Task: estimate the r2SCANh result for CuZn7Al7GeP8S8 [Cm].
Answer: ΔE_f -0.83 eV/atom

Q: What does r2SCANh give for Cu16B15PS32 [P-4]?
A: The ΔE_f is -0.43 eV/atom.

Task: estimate the LDA result for Mg2V2C [P-3m1].
Answer: ΔE_f -0.24 eV/atom

Q: What does r²SCAN give for V9Hg2B16 [R-3m] (spin polarization neglected)?
A: The ΔE_f is -0.68 eV/atom.

Q: What does r2SCAN+rVV10 give for GdIn13Se21 [P3]?
A: The ΔE_f is -0.75 eV/atom.

Q: What does r2SCAN+U give for Al3VO6 [P-1]?
A: The ΔE_f is -3.15 eV/atom.

Measurements on Cs2O2 (Immm) find a formation enthalpy of -120.5 kcal/mol.
Q: What does r2SCAN+rVV10 give for Cs2O2 [Immm]?
A: The ΔE_f is -1.23 eV/atom.

Q: What does r²SCAN give for KCo4Ga6 [Cmmm]?
A: The ΔE_f is -0.05 eV/atom.